DFT results

## HfMn₃ in P3m1
r2SCAN meta-GGA results
magnetic moment: 0.00 μB per atom

## kesterite-type Ag₂ZnGeS₄, temperature: 300
Boltzmann equation in PET-OMAD, on a structure that the potential relaxed and DFT didn't results
share of the lattice thermal conductivity that is tunnelling between modes at 300 K by the Boltzmann equation in a learned potential: 8.38 %
share of the heat-carrying phonons' scattering that is by four-phonon collisions at 300 K by the Boltzmann equation in a learned potential: 30.5 %
free path beyond which half of the heat is carried at 300 K by the Boltzmann equation in a learned potential: 21.8 nm
lattice thermal conductivity along a at 300 K by the Boltzmann equation in a learned potential: 1.19 W/(m K)
lattice thermal conductivity along b at 300 K by the Boltzmann equation in a learned potential: 1.19 W/(m K)
lattice thermal conductivity along c at 300 K by the Boltzmann equation in a learned potential: 1.29 W/(m K)

## Fe₅Ga₂Si in P4/mmm
r2SCAN meta-GGA results
formation energy: -0.03 eV per atom

## Ca₅In₂Sb₆ in Pbam
an independent-particle absorption spectrum (r2SCAN, shifted to r2SCAN+rVV10's gap) results
theoretical height of the onset of absorption above the band gap: 0.45 eV

## Ag₂InGaSe₄ in I4̄2m
r2SCAN meta-GGA results
lattice thermal conductivity along a at 300 K by the Boltzmann equation in r2SCAN: 1.09 W/(m K)
lattice thermal conductivity along b at 300 K by the Boltzmann equation in r2SCAN: 1.09 W/(m K)
lattice thermal conductivity along c at 300 K by the Boltzmann equation in r2SCAN: 0.79 W/(m K)
free path beyond which half of the heat is carried at 300 K by the Boltzmann equation in r2SCAN: 7.5 nm
mean lattice thermal conductivity with one isotope of each element at 300 K by the Boltzmann equation in r2SCAN: 1.00 W/(m K)
share of the heat-carrying phonons' scattering that is by four-phonon collisions at 300 K by the Boltzmann equation in r2SCAN: 33.0 %

## LaZnGe₂(111) in P2₁/m
r2SCAN meta-GGA results
work function: 3.87 eV

## In₇AlAs₈ in F4̄3m
Boltzmann equation in r2SCAN results
ratio of the best direction's lattice thermal conductivity to the worst's at 300 K by the Boltzmann equation in r2SCAN: 1.00
lattice thermal conductivity in its worst direction at 300 K by the Boltzmann equation in r2SCAN: 16.67 W/(m K)
mean width of the phonons, as a share of their frequency, at 300 K by the Boltzmann equation in r2SCAN: 0.80 %
mean lattice thermal conductivity in r2SCAN at 300 K: 16.7 W/(m K)

## Ni₂N (dinickel nitride) in P4/mmm
r2SCAN+rVV10 results
magnetic moment: 0.00 μB per atom

## CaAu₄Cd₂ in I4/mmm
Ziman's formula (on r2SCAN's electron-phonon coupling, with PBEsol's spin-orbit correction) results
rise of the phonon-limited resistivity with temperature at 300 K in r2SCAN, with any correction for spin-orbit coupling: 0.341 % per K

## MgSb₂Se₄ in C2/m
r2SCAN+rVV10 results
density: 5.18 g/cm³
energy above competing phases: -3 meV/atom
cohesive energy: 3.23 eV/atom

## YPtGe₂ in Immm
r2SCAN meta-GGA results
bulk modulus: 123 GPa

## Sc₃GaN in Pm3̄m
anisotropic Eliashberg theory in r2SCAN results
superconducting temperature by anisotropic Eliashberg theory in r2SCAN: 0.0 K

## Zn₂WO₄ in C2/c
r2SCAN+U results
bulk modulus: 92 GPa

## Rb₂PbO₃ in Cmc2₁
DD-r2SCANH with spin-orbit coupling results
theoretical band gap: 4.01 eV

## Zr₃O(112̄6) in R3̄c
DFT (PBEsol) results
work function: 3.29 eV

## CaTi₂Rh₃ in P4/mmm
r2SCAN meta-GGA results
formation energy: -0.75 eV per atom

## Cu2Al2Te3S in C2
PBEsol, with the gap widened to HSE06's results
electronic permittivity with the gap widened to HSE06's: 7.8
static permittivity with the gap widened to HSE06's: 9.6

## Sc₃RhSi₃ in Pnma, wavelength: 555, thickness: 200
DFT (PBEsol) results
yellowness b*: 0.0
chroma C*: 1
share of sunlight that a flat surface absorbs: 48 %
transmittance of daylight through a film 200 nm thick: 0.00 %
width of the hyperbolic range of photon energy: 0.00 eV
contrast of the reflectance between polarisations at 555 nm: 8 points

## Hf3SiO8 in P-43m
r2SCAN+rVV10 results
magnetic moment: 0.00 μB per atom

## Ag₂SiO₃ (silver metasilicate) in Cmc2₁
at 0 K, r2SCAN results
largest clamped Pockels coefficient r: 5.59 pm/V
largest clamped n³r: 49.9 pm/V
clamped n³r over the permittivity along the field in the best direction: 2.95 pm/V

## KBa₄Bi₃O in I4/mcm
MPB, on r2SCAN with the gap of HSE06 results
shortest wavelength at which a waveguide's dispersion is anomalous: 1099 nm

## calcite-type scandium borate
G₀W₀@r2SCAN results
theoretical least direct gap by G0W0 with spin-orbit coupling: 7.60 eV
theoretical excess of the least direct gap over the band gap by G0W0 with spin-orbit coupling: 0.00 eV

## Ca₆VO₈ in Fm3̄m
r2SCAN meta-GGA results
bulk modulus: 116 GPa

## stibivanite-2O (VSb₂O₅)
r2SCAN+U results
bulk modulus: 27 GPa

## CuAuS3 in C2/c
r2SCAN meta-GGA results
density: 5.47 g/cm³
energy above competing phases: 174 meV/atom
cohesive energy: 3.23 eV/atom
states at Fermi level: 0.11 per eV per atom

## ZrVO4 in I41/a, (001) surface
r2SCAN meta-GGA results
surface energy: 1.05 J/m²

## Ta₄CN(0001) in P3̄m1
r2SCAN meta-GGA results
surface energy: 2.50 J/m²

## Ag₂Cl₃ in R3̄c
r2SCAN+rVV10 results
spin polarisation of the current, negative for the minority spin: -94 %
root-mean-square Fermi velocity: 2.18 10⁵ m/s
lowest plasma frequency of any direction: 1.79 eV
resistivity times mean free path: 35.0 10⁻¹⁶ Ω m²
resistivity times mean free path, along the best axis: 32.1 10⁻¹⁶ Ω m²
resistivity times mean free path, along the worst axis: 36.6 10⁻¹⁶ Ω m²

## Na₂Sr₂Ag₁₅(011̄1) in R3̄m
r2SCAN meta-GGA results
surface energy: 0.75 J/m²

## Pd₉ZnSb₂(113) in P4/mmm
r2SCAN meta-GGA results
work function: 4.74 eV

## Sc5MgIn2 in P4/mmm
r2SCAN meta-GGA results
bulk modulus: 63 GPa

## Y₂OS₂(011) in P2₁/c
r2SCAN meta-GGA results
surface energy: 0.83 J/m²